DFT results

TaLi4O5 (I4/m)
functional: DFT (r2SCAN)
sunlight absorbed by an opaque piece: 78 %
daylight through a 10 nm film: 94 %
width of hyperbolic range: 0.00 eV
mean interband ε2 from 800 to 2500 nm: 7.0

Al3CuZr3Ge2 (P-62m)
functional: DFT (r2SCAN)
sunlight absorbed by an opaque piece: 45 %
daylight through a 10 nm film: 17 %
width of hyperbolic range: 0.00 eV
mean interband ε2 from 800 to 2500 nm: 38

Zn6Ce2Ge3 (P-62m)
functional: DFT (r2SCAN)
sunlight absorbed by an opaque piece: 44 %
daylight through a 10 nm film: 13 %
mean interband ε2 from 800 to 2500 nm: 25

Sn3PbSe4 (Cmmm)
functional: r2SCAN+rVV10
sunlight absorbed by an opaque piece: 43 %
daylight through a 10 nm film: 10 %
width of hyperbolic range: 0.00 eV
mean interband ε2 from 800 to 2500 nm: 16

Au2Ba2SbAs (P-6m2)
functional: r2SCAN+rVV10
sunlight absorbed by an opaque piece: 60 %
daylight through a 10 nm film: 25 %
width of hyperbolic range: 0.00 eV
mean interband ε2 from 800 to 2500 nm: 7.4

LaP (P6_3/mmc)
functional: r2SCAN+rVV10
sunlight absorbed by an opaque piece: 66 %
daylight through a 10 nm film: 48 %
width of hyperbolic range: 0.00 eV
mean interband ε2 from 800 to 2500 nm: 7.6

Cu2GeTe2Se (Cmc2_1)
functional: r2SCAN+rVV10
sunlight absorbed by an opaque piece: 63 %
daylight through a 10 nm film: 44 %
width of hyperbolic range: 0.00 eV
mean interband ε2 from 800 to 2500 nm: 10

CaAc2TlN (P4/mmm)
functional: r2SCAN+rVV10
sunlight absorbed by an opaque piece: 53 %
daylight through a 10 nm film: 31 %
width of hyperbolic range: 0.00 eV
mean interband ε2 from 800 to 2500 nm: 21

Cu2EuBaSb2 (P-3m1)
functional: r2SCAN+rVV10
sunlight absorbed by an opaque piece: 59 %
daylight through a 10 nm film: 22 %
width of hyperbolic range: 0.00 eV
mean interband ε2 from 800 to 2500 nm: 4.5

La2Mg6Si3 (P-62m)
functional: DFT (r2SCAN)
sunlight absorbed by an opaque piece: 44 %
daylight through a 10 nm film: 18 %
width of hyperbolic range: 0.00 eV
mean interband ε2 from 800 to 2500 nm: 24

AgInSe2 (P3m1)
functional: r2SCAN+rVV10
sunlight absorbed by an opaque piece: 77 %
daylight through a 10 nm film: 69 %
width of hyperbolic range: 0.03 eV
mean interband ε2 from 800 to 2500 nm: 1.8

SnLa3O6 (Cmc2_1)
functional: DFT (r2SCAN)
sunlight absorbed by an opaque piece: 81 %
daylight through a 10 nm film: 91 %
width of hyperbolic range: 0.68 eV
mean interband ε2 from 800 to 2500 nm: 1.9